| Compound | Space group | Theory | Result |
|---|---|---|---|
| Zr2Ru5GaSi2 (zirconium ruthenium gallium silicide) | P4/mbm | DFT (r2SCAN) | nearest neighbours (Ru–Si) 2.34 Å; nearest neighbours (Ru–Ga) 2.64 Å; nearest neighbours (Zr–Si) 2.72 Å |
| IrPdSb4 (iridium palladium antimonide) | P21/c | DFT (r2SCAN) | electrons per atom (filled shells, Sb 5p) 3.2; band centre from the Fermi level (filled shells, Sb 5p) -3.03 eV |
| Hf15SiO32 | P1 | r2SCAN + SOC | valence spin splitting 4 meV; conduction spin splitting 10 meV; conduction spin splitting coefficient α 0.07 eV Å |
| AgPtPS2 | Cmc21 | DFT (r2SCAN) | electron density of states mass 0.55 m_e; effective density of conduction states at 300 K 1e+19 per cm³; distance to the next conduction band 0.30 eV; hole mass 0.55 m_e; hole density of states mass 0.64 m_e; effective density of valence states at 300 K 1.3e+19 per cm³ |
| strontium disulfide | I4/mcm | r2SCAN shifted to the HSE06 gap | refractive index at 589 nm (across c) 2.42; refractive index at 589 nm (along c) 2.14 |
| CsK2NpO4 (cesium potassium neptunium oxide) | C2/m | r2SCAN+U | calculated least direct gap 1.60 eV; calculated band gap with spin-orbit coupling 1.47 eV |
| Sc3Ni2 | R-3 | DFT (r2SCAN) | unscreened plasma energy of free electrons 1.75 eV; least unscreened plasma energy over polarisations 1.63 eV; lowest plasmon 13.46 eV; plasmonic quality −ε1/ε2 at 633 nm 0.13; sunlight absorbed by an opaque piece 41 %; daylight through a 10 nm film 26 % |
| KCu3F6 (potassium copper fluoride) | P1 | DFT (r2SCAN) | formation energy -1.9 eV/atom |
| K3TlF4 (potassium thallium fluoride) | I4/mmm | DFT (r2SCAN) | hole mass (in the ab plane) 0.54 m_e; hole mass (along c) 19 m_e |
| ScInCrCl6 (scandium indium chromium chloride) | C2 | r2SCAN+U+rVV10 | hole mass (at 9° from [10−1]) 4.8 m_e; hole mass (along b) 12 m_e; hole mass (at 10° from [101]) 29 m_e |
| intermetallic Mg3Rh2Ga9 | Immm | DFT (r2SCAN) | unscreened plasma energy of free electrons 4.74 eV; least unscreened plasma energy over polarisations 3.58 eV; lowest plasmon 14.89 eV; plasmonic quality −ε1/ε2 at 633 nm 0.05; sunlight absorbed by an opaque piece 37 %; daylight through a 10 nm film 15 % |
| Sr2La3NpN6 | C2/m | hybrid DFT (HSE06) | calculated least direct gap 1.39 eV |
| Y2IrSn6 | Cmmm | DFT (r2SCAN) | states at the Fermi level per eV per atom of its element (Y 4d) 0.51; states at the Fermi level per eV per atom of its element (Ir 5d) 0.32; states at the Fermi level per eV per atom of its element (Sn 5s) 0.040; states at the Fermi level per eV per atom of its element (Sn 5p) 0.30 |
| aluminum orthoarsenate | Cmcm | DFT (r2SCAN) | mean Bader charge (Al) 2.60 e; mean Bader charge (As) 2.89 e; mean Bader charge (O) -1.37 e |
| Li3SmTb2S6 (lithium samarium terbium sulfide) | C2/m | DFT (r2SCAN) | electron mass (along b) 0.44 m_e; electron mass (along a) 0.44 m_e; electron mass (normal to the ab plane) 0.54 m_e |
| C16H12N2O5Zn | P21 | r2SCAN+rVV10 | distance to the next valence band 0.00 eV |